First-principles data

We ran rev-vdW-DF2 on the band of the bend of CH bonded to two C and Hf (mixed with the C-C stretch of CH bonded to two C and Hf; the highest in wavenumber of 6 such; 2 modes per cell) at the reacting site after the step O-H* + (O)2Hf(C5H5)(NMe2)* → (O)3Hf(C5H5)* + HNMe2 (earlier: HfCp(NMe2)3 binds at O-H and loses NMe2 as HNMe2, then the grafted group loses NMe2 as HNMe2 to another O-H) on a-SiO2 terminated by OH at an areal density of 4.1 nm⁻² (lateral cell size 1.5 nm²) (remark: not checked against measurements; one small patch, and a learned potential made the glass; the product may have lower forms) and found that its infrared intensity (per cell, field normal to the surface) is 0.1 km/mol.